crystal & space group & case & theory & remark & result \\
\hline
rhombohedral Ge₂TeSe & #166 & hole transport & r²SCAN+SOC & The undoped crystal's own electrons and holes change the coefficient by 10 μV/K or more up to 10¹⁸ per cm³ at 600 K and up to 10¹⁹ at 900 K, and the second set's often at heavier doping and lower temperature too. Those values hang on the gap, and on giving electrons and holes the same relaxation time. r2SCAN usually makes a gap too narrow. HSE06 gives these bands a gap of 0.44 eV & Seebeck coefficient at 600 K and a carrier concentration of 1e+18 cm⁻³ 142 μV/K; Seebeck coefficient at 600 K and a carrier concentration of 1e+19 cm⁻³ 173 μV/K; Seebeck coefficient at 600 K and a carrier concentration of 1e+20 cm⁻³ 141 μV/K \\
hexagonal AgBaAs & #194 & - & r²SCAN and r²SCAN+rVV10 & - & ion-clamped dielectric constant 12.6; lattice contribution to the static dielectric constant 9.72; real part of the refractive index 3.55; birefringence Δn 0.961; sub-gap reflectivity R 0.314; electronic polarizability 15.5 Å³ per formula unit \\
D03 WTa₃ & #225 & W 4f7/2 XPS peak & hybrid DFT (HSE06) & - & XPS binding energy referenced to EF 30.19 eV \\
tetragonal KHF₂ & - & CB electrons & HSE06+SOC & - & Seebeck coefficient at 300 K and a carrier concentration of 1e+18 cm⁻³ -420 μV/K; Seebeck coefficient at 300 K and a carrier concentration of 1e+19 cm⁻³ -228 μV/K; Seebeck coefficient at 300 K and a carrier concentration of 1e+20 cm⁻³ -77 μV/K \\
cubic ZnCd₃Te₄ & #215 & - & r²SCAN+rVV10 and r²SCAN & signs depend on the cell's orientation & piezoelectric stress constant (e14) 0.06 C/m2 \\
orthorhombic BeZnSe₂ & #33 & CB electrons & HSE06+SOC & - & maximum S²σ/τ at 300 K for abs(S) ≥ 100 μV/K 17 ×10¹⁰ W/(m K² s) \\
FeB-type CuLa & - & - & DFT (r2SCAN) & - & Tc (μ* = 0.10) 0.71 K; Tc (μ* = 0.16) 0.16 K \\
L12 Ir₃Ta & #221 & T = 300 K & DFT (r2SCAN) & metallic, and in good metals electrons carry most of the heat; the lattice part leaves out scattering by electrons, so may be too high & electronic part of the thermal conductivity at 300 K derived from the electrical resistivity via the W–F law 94 W/mK; phonon thermal conductivity (κph) 43 W/mK; lattice thermal conductivity κl in the absence of isotopic disorder 44 W/mK; κL at 100 nm grain size 25 W/mK; lattice contribution to the thermal diffusivity 16 mm²/s; volumetric specific heat at constant volume 2.68 MJ/(m³ K); anharmonic phonon linewidth as a percentage of phonon frequency (weighted by heat capacity) 0.18 \\
La2BiO5 & P21/c & holes & HSE06+SOC & - & Seebeck coefficient at 300 K and a carrier concentration of 1e+18 cm⁻³ 18 μV/K; Seebeck coefficient at 300 K and a carrier concentration of 1e+19 cm⁻³ 185 μV/K; Seebeck coefficient at 300 K and a carrier concentration of 1e+20 cm⁻³ 141 μV/K; Seebeck coefficient at 300 K and a carrier concentration of 1e+21 cm⁻³ 31 μV/K \\
rhombohedral LaCsS₂ & #166 & CB electrons & HSE06+SOC & - & peak τ-scaled power factor σS²/τ at 300 K 11 ×10¹⁰ W/(m K² s); peak τ-scaled power factor σS²/τ at 600 K 30 ×10¹⁰ W/(m K² s); peak τ-scaled power factor σS²/τ at 900 K 54 ×10¹⁰ W/(m K² s) \\
orthorhombic CuLaO₃ & #57 & - & hybrid DFT (HSE06) & - & ion-clamped dielectric constant 5.09; real part of the refractive index 2.26; birefringence Δn 0.515; sub-gap reflectivity R 0.149; electronic polarizability 9.57 Å³ per formula unit \\
cubic Mg₄P₆ON₁₂ & #217 & hole transport & HSE06+SOC & - & peak τ-scaled power factor σS²/τ at 300 K 26 ×10¹⁰ W/(m K² s); peak τ-scaled power factor σS²/τ at 600 K 34 ×10¹⁰ W/(m K² s); peak τ-scaled power factor σS²/τ at 900 K 35 ×10¹⁰ W/(m K² s) \\
trigonal MoWSe₂S₂ & #164 & T = 300 K & r²SCAN+rVV10 & - & median heat-carrier speed in the least thermally conductive direction 1.4 km/s; median lifetime of heat-carrying phonons along the direction of lowest thermal conductivity 140 ps \\
orthorhombic Cr₃B₄ & #71 & - & DFT (r2SCAN) & - & elastic compliance constant s11 at T = 0 K 2.05 1/TPa; elastic compliance constant s22 at T = 0 K 4.01 1/TPa; elastic compliance constant s33 at T = 0 K 1.90 1/TPa; elastic compliance constant s12 at T = 0 K -0.79 1/TPa; elastic compliance constant s13 at T = 0 K -0.17 1/TPa; elastic compliance constant s23 at T = 0 K -0.55 1/TPa \\
D023 Al₃Hf & #139 & - & DFT (r2SCAN) & - & λep 0.23; relative contribution of the three lowest phonon branches to λ 21 %; superconducting transition temperature 0.00 K; Tc (anisotropic) 0.00 K; electronic specific heat coefficient γ including electron-phonon enhancement 3.0 mJ/(K² mol of formula units); spin-summed density of states at the Fermi energy 0.26 per eV per atom \\
rhombohedral InSmBa₃S₆ & #167 & - & r²SCAN+rVV10 & - & vibrational contribution to the free energy at 50 K 29 meV/atom; vibrational contribution to the free energy at 100 K 24 meV/atom; vibrational contribution to the free energy at 200 K 4 meV/atom; vibrational contribution to the free energy at 298 K -28 meV/atom; vibrational contribution to the free energy at 600 K -169 meV/atom; vibrational contribution to the free energy at 1000 K -415 meV/atom \\